First-principles data

A neutral Ti vacancy (11-fold site) in Ti5GaSi2 [I4/mcm] (32-atom cell) was studied in r²SCAN+D3(BJ)-ATM, where its near-Fermi-level density of states (DOS, window half-width ≈ 0.4 eV) equals 1.033 states/eV per atom.
a (101)-oriented tetragonal iron hemiboride surface [I4/mcm, no. 140] (slab thickness = 4.8 Å) was studied in MS2 (remark: doubtful: it includes the strain energy of another functional's geometry), where its E_surf equals 2.8 J m⁻².
Sb_Pb in Na2PbI4 [Cmmm, no. 65] (1-in-4 replacement) was studied in DFT (LDA) (remark: doubtful), where its M_tot per cell equals 0.387 μB and its largest local magnetic moment (spin contribution) equals 0.116 μB.
Within DFT-r2SCAN, CaMg14Hf [P-6m2, no. 187] is found to have a unit-cell parameter a of 6.499 angstrom and a unit-cell edge length c of 10.26 angstrom.
Within DFT (LDA), HfTeHI [R3m, no. 160] is found to have a V/N of 21 Å³ per atom.
Within LDA (VWN), C substituting for N (site 2 of 8) in Hf3Zr4TiN8 [P3m1] (12.5% C) is found to have a near-Fermi-level density of states (DOS, window half-width ≈ 0.4 eV) of 0.266 states/eV per atom.
Within DFT-PBEsol, a neutral P vacancy (site 4 of 4) in In2GaBP4 [Pm] (32-atom cell) (remark: doubtful) is found to have a M_tot per cell of 0.478 μB and a largest local magnetic moment (spin contribution) of 0.049 μB.
The (010) surface of Fe3Si4 [C2/m] (9.0 Å film) was studied in DFT-HSE06, where its calculated E_g equals 0.0 eV.
MgCd2S3 [Immm, no. 71] was studied in DFT-PBEsol, where its V/N equals 19 Å³ per atom.
La12PdAuIn4 [P-62m] was studied in DFT-HSE06, where its θ_D from elastic constants equals 159.7 K.
a (110)-oriented HfMnAu4 surface [P4/mmm, no. 123] (slab thickness = 9.8 Å) was studied in DFT-r2SCAN, where its near-Fermi-level density of states (DOS, window half-width ≈ 0.2 eV) equals 0.471 states/eV per atom, its spin polarization near the Fermi level equals -11.17 % and its largest local magnetic moment (spin contribution) equals 4.225 μB.
Within DFT-HSE06, V_O^{0} (site 3 of 3) in La6CO5 [C2/m, no. 12] (pure-element reservoirs, 36-atom supercell) (remark: doubtful: it includes the strain energy of another functional's geometry) is found to have a defect formation energy of 6.4 eV.
Zr_Ca in BaCaMg [C2/m, no. 12] (1-in-12 replacement) was studied in TM, where its near-Fermi-level density of states (DOS, window half-width ≈ 0.4 eV) equals 1.313 states/eV per atom.
Within vdW-DF-C09, tetragonal InTe [I4/mcm] is found to have a calculated electronic gap between occupied and empty levels of 0.000 eV.
Measurements on undoped CuGaSe2 (chalcopyrite, I-42d) find a band gap of 1.67 eV. Al_Ga in chalcopyrite CGSe [I-42d, no. 122] (1-in-8 replacement) was studied in HSE03, where its calculated widest band gap in the vicinity of the Fermi level equals 1.256 eV and its calculated electronic gap between occupied and empty levels equals 1.256 eV.
Within DFT-PBEsol, a (110)-oriented Na5H4F surface [C2/m, no. 12] (slab thickness = 9.5 Å) is found to have a calculated smallest direct gap of 2.826 eV.
Within DFT-PBEsol, a (100)-oriented CsGdTe4 surface [P4/nbm, no. 125] (slab thickness = 10.2 Å) is found to have a ⟨d_NN⟩ of 3.025 angstrom, a vertical distance between the film's topmost and bottommost nuclei of 8.735 angstrom and a closest atom–atom distance of 2.800 angstrom.
A neutral F interstitial in BaLa2S4 [Cmcm] (28-atom cell) was studied in N12 (remark: doubtful: the moment doesn't fit the electron count, so bands are partly filled on this k-mesh), where its M_tot per cell equals 0.561 μB and its largest local magnetic moment (spin contribution) equals 0.055 μB.
V_Si^{0} in SrPd4Si [Pmma, no. 51] (supercell size: 24 atoms) was studied in DFT-HSE06, where its near-Fermi-level density of states (DOS, window half-width ≈ 0.4 eV) equals 0.325 states/eV per atom.
a (010)-oriented ordered In0.4Al0.6Sb surface [Imm2, no. 44] (slab thickness = 11.1 Å) was studied in SCAN+rVV10, where its valence band maximum below the vacuum level equals 4.9 eV.
SrHf14Si9 [P1, no. 1] (pair in the far arrangement) was studied in r²SCAN+SOC, where its near-Fermi-level density of states (DOS, window half-width ≈ 0.4 eV) equals 0.509 states/eV per atom.
Within DFT-r2SCAN, a (110)-oriented AuAg surface [Pmma, no. 51] (slab thickness = 12.2 Å) is found to have an electron work function of 4.6 eV.
Al_Si (5-fold site) in SrNiSi3 [I4mm, no. 107] (1-in-27 replacement) was studied in r²SCAN+SOC, where its near-Fermi-level density of states (DOS, window half-width ≈ 0.4 eV) equals 0.312 states/eV per atom.
Within r²SCAN+rVV10, ScTaCr4 [F-43m] is found to have a near-Fermi-level density of states (DOS, window half-width ≈ 0.4 eV) of 0.585 states/eV per atom.
Within DFT-HSE06, Bi_Te in chalcopyrite copper indium ditelluride (dopant: Bi, 25%) is found to have a calculated electronic gap between occupied and empty levels of 0.000 eV.
Within DFT-HSE06, Y2ZnIn [Fm-3m, no. 225] is found to have a calculated E_g of 0.0 eV.
Within WC, SnSTe [Imma, no. 74] is found to have a near-Fermi-level density of states (DOS, window half-width ≈ 0.4 eV) of 0.259 states/eV per atom.
BaAuZn2Ga [Fmm2, no. 42] was studied in DFT-PBEsol, where its near-Fermi-level density of states (DOS, window half-width ≈ 0.4 eV) equals 0.511 states/eV per atom.
Within DFT-r2SCAN, Zr2TiAl [Fm-3m] is found to have a V/N of 20 Å³ per atom.
Within DFT-PBEsol, Cd_Al in Nb6WAl [Pm-3, no. 200] (1-in-4 replacement) is found to have a near-Fermi-level density of states (DOS, window half-width ≈ 0.4 eV) of 0.850 states/eV per atom.
La3RuIn [P63/mmc, no. 194] was studied in PET-OMat-S (machine-learned potential), where its bulk modulus B equals 36 GPa.
Within BLYP, V_Bi^{0} in YCd2BiO6 [R3, no. 146] (supercell size: 40 atoms) is found to have a M_tot per cell of 5.002 μB and a largest local magnetic moment (spin contribution) of 0.613 μB.